Computed values

anti-CdI2-type Ti$_{2}$O (10$\bar{1}$0) surface, 12.9 Å thin film by PBE => work function φ 3.62 eV
PtCu$_{3}$ (100) surface (P2/m), 8.4 Å thin film by PBEsol => work function φ 4.79 eV
CaAg$_{4}$Bi$_{2}$ (10$\bar{1}$0) surface (R$\bar{3}$m), 4.2 Å thin film by PBE => work function φ 3.87 eV
Sb, (0001)-oriented film, ~7 Å thick by PBEsol (remark: doubtful) => work function φ 4.32 eV
AlCu (10$\bar{1}$0) surface (R$\bar{3}$m), 4.0 Å thin film by PBEsol => work function φ 4.34 eV
CrCo$_{3}$O$_{8}$ (R$\bar{3}$m), two-dimensional crystal, thickness 1 layer by PBE+D3(BJ) => work function φ 7.53 eV
PdNiIn$_{3}$ (11$\bar{2}$0) surface (P3m1), 6.7 Å thin film by r2SCAN => work function φ 4.40 eV
PtPdGeSi (010) surface (Pmc2$_{1}$), 6.1 Å thin film by PW91 => work function φ 4.21 eV